First-principles data

1. a-Ga2O3, Ga atom (bonded to 5 O at 1.80 to 2.22 Å), melt-quench model no. 4, without defects: LAK on r²SCAN geometries (remark: such values missed their lab check; a learned potential made the glass) ⁷¹Ga quadrupole coupling constant (C_Q) -29.5 MHz